First-principles data

Task: estimate the HSE06 result for FePt₂Au (R3̄m) (remark: doubtful: the run may have ended in a false, metastable or unconverged electronic or spin state).
Answer: DOS within ~0.2 eV of EF 0.459 states/eV per atom, spin polarisation in the vicinity of the Fermi level -41.44 % and maximum atom-resolved spin moment 3.519 Bohr magnetons

Task: estimate the LDA result for Mg-site Zn (next to 2 Ag, 6 Au and 6 Mg) in Mg₃Au₂Ag₂ (C2/m) (1 in 12).
Answer: DOS within ~0.4 eV of EF 0.264 states/eV per atom

Task: estimate the LDA+U result for Ni₂PtF₈ (C2/m) (remark: not the ground state; doubtful).
Answer: harmonic average of the effective mass of holes over crystal directions 3.917 mₑ

Task: estimate the TM result for Ir-site Co in Mg₄IrZn (I4/mcm) (1 in 8) (remark: doubtful: it includes the strain energy of another functional's geometry).
Answer: substitution energy E_sub 1.36 eV